DFT results

Task: estimate the PBE result for a (010)-oriented surface of Si2GeN4 (space group P21/m) (thickness t = 7.4 Å).
Answer: electron affinity 4.7 eV

Task: estimate the r2SCAN result for a (100)-oriented surface of TiGeSi (space group Fdd2) (thickness t = 4.9 Å).
Answer: density of states within about 0.2 eV of the Fermi level 0.455 states/eV per atom

Task: estimate the LDA (VWN) result for a nanosheet of CdCl2-type CoCl2 (space group R-3m) (2 layers thick).
Answer: largest spin moment on one atom 2.486 μB

Task: estimate the PBE result for Ti2CO6 (space group C222).
Answer: highest zone-centre vibration of the computed cell 1109 cm⁻¹

Q: What does LDA give for Cs3Bi2AsF18 (space group P-3)?
A: The energy of mixing from CsAsF6 and CsBiF6 in the R-3 structure is 2.328 meV/atom.

Q: What does PBE give for the neutral iron vacancy (V(Fe)) in collapsed tetragonal CaFe2As2 (supercell size: 25 atoms, reference: pure elements) (remark: doubtful: it includes the strain energy of another functional's geometry)?
A: The defect formation energy is -0.2 eV.

Q: What does vdW-DF-C09 give for a (11-20)-oriented surface of AuCrO2 (space group R-3m) (thickness t = 9.1 Å)?
A: The electron affinity is 4.2 eV.

Task: estimate the PBE result for the (11-20) surface of ferroelectric LiNbO3 (space group R3c) (5.2 Å film).
Answer: ionization energy 6.7 eV